Calculated properties

Formula & Space group & Method & Remark & Enthalpy of formation [eV per atom] \\
\hline
Co7Ag & Fm-3m & DFT (PBEsol) & - & 0.23 \\
trigonal InGa$_5$As$_6$ & P31m & optB88-vdW & doubtful: it includes the strain energy of another functional's geometry & -0.29 \\
orthorhombic BeHgZnTe$_3$ & Imm2 & DFT (PBEsol) & - & -0.26 \\
monoclinic Mg$_2$Zn$_3$Se$_3$TeS & Cm & OFR2 & doubtful: it includes the strain energy of another functional's geometry & -0.91 \\
Ba2CuAgGe6 & Amm2 & DFT (LDA) & - & -0.42 \\
tetragonal Ni$_2$ScGe$_2$ & I4/mmm & AM05 & - & -0.64 \\
tetragonal PbGeAs$_2$ & I-42d & DFT (PBEsol) & - & 0.12 \\
tetragonal Zn$_5$SSe$_2$Te$_2$ & I4mm & SCAN & doubtful: it includes the strain energy of another functional's geometry & -0.38 \\
CdRhNiIn & F-43m & r2SCAN+rVV10 & - & -0.21 \\
rhombohedral RbBa$_2$O$_6$At & R-3 & DFT (PBEsol) & - & -1.70 \\
rhombohedral CaPdSb$_2$O$_6$ & R3 & MACE-MPA-0 (machine-learned potential) & - & -1.46 \\
Mg3Zn5S7Se & P3m1 & optB88-vdW & doubtful: it includes the strain energy of another functional's geometry & -1.18 \\
orthorhombic Al$_4$NPAs$_2$ & Amm2 & PET-MAD-S 1.6 (machine-learned potential) & - & -0.62 \\
orthorhombic TiMo$_5$CuAg & Pmm2 & PET-MAD-S 1.6 (machine-learned potential) & - & 0.23 \\
Zn6SeTe5 & Pmm2 & PET-MAD-S 1.6 (machine-learned potential) & - & -0.63 \\
tetragonal ScPd$_2$Si$_2$ & I4/mmm & RPA@r2SCAN & - & -0.78 \\
orthorhombic Ga$_6$AsSb$_5$ & Pmm2 & PET-MAD-S 1.6 (machine-learned potential) & - & -0.26 \\
orthorhombic TaNb$_2$MoP$_4$ & Pmm2 & DFT (PBEsol) & - & -1.00 \\
tetragonal CdHg$_4$Se$_4$Te & I-4m2 & DFT (r2SCAN) & - & -0.34 \\
monoclinic Ti$_2$Al$_3$Ag$_3$ & Pm & AM05 & doubtful: the cells may differ in a second way, such as a distortion that only some of them made, so their differences needn't come from the stated change & -0.19 \\
trigonal Pd$_4$Te$_3$Se$_5$ & P3m1 & mBEEF & - & -0.31 \\
tetragonal BaMnSn & P4/nmm & rev-vdW-DF2 & doubtful: it includes the strain energy of another functional's geometry & -0.24 \\
orthorhombic CaIr$_2$B$_2$ & Fddd & hybrid DFT (HSE06) & - & -0.78 \\
tetragonal Ti$_3$Rh$_2$Ag & P4/mmm & rev-vdW-DF2 & - & -0.47 \\
rhombohedral GaAlSb$_2$ & R3m & DFT (r2SCAN) & - & -0.24 \\
monoclinic Mg$_2$SiTe$_3$Se & Cm & SevenNet-0 (machine-learned potential) & doubtful: it relaxed to a cell whose proportions differ from the given one's by over 8% & -0.61 \\
orthorhombic LaHfNi$_2$ & Amm2 & GAM & - & -0.10 \\
orthorhombic AgSbSe & Pnma & PET-OMAD-S (machine-learned potential) & - & -0.04 \\
tetragonal SrRuSn$_3$ & I4mm & OFR2 & - & -0.36 \\
rhombohedral BaRh$_2$Si & R-3m & DFT (r2SCAN) & - & -0.64 \\
trigonal TiZr$_4$S$_3$Se$_7$ & P3m1 & vdW-DF2 & - & -1.44 \\
CuAu-ordered AgInS$_2$ & - & DFT (PBEsol) & - & -0.43 \\